Calculated properties

At the PBEsol level, B11 TiAu in P4/nmm, no. 129 shows a N(E) within ~0.2 eV of EF of 0.511 states/eV per atom, an average Fermi velocity of 4.024 10⁵ m/s, a free-carrier plasma energy averaged over all directions of 4.006 eV, an in-plane Drude plasma frequency of 4.412 eV, a c-axis Drude plasma frequency of 3.035 eV and a product of resistivity and electron mean free path, averaged over directions of 13.86 10⁻¹⁶ Ω m².
At the PBEsol level, γ-VH2 in Fm-3m (-1.5% biaxial strain in the (001) plane, other dimensions held) shows a basal-plane resistivity scaling figure of merit (ρ0λ) of 7.104 10⁻¹⁶ Ω m², a ρλ along the c-axis of 6.603 10⁻¹⁶ Ω m², a ΔE vs. the undeformed cell of 3.819 meV/atom and a mean in-plane normal stress in the tension-positive convention of -7.059 GPa.
According to PBEsol, CdZnS2 in P-4m2 (-2.4% biaxial strain in the (001) plane) has a wavenumber of the lowest-lying optical phonon at the Brillouin zone centre (negative if imaginary) of 63.81 cm^-1.
At the r²SCAN level, TiNbC in R3m, no. 160 shows a ΔHf of -0.66 eV/atom.